| Compound | Space group | Theory | Remark | Energy of mixing from NbPd2 and NbCo2 in the Immm structure [meV/atom] |
|---|---|---|---|---|
| CoNbPd | Imm2 | LDA | doubtful: it includes the strain energy of another functional's geometry | 56.66 |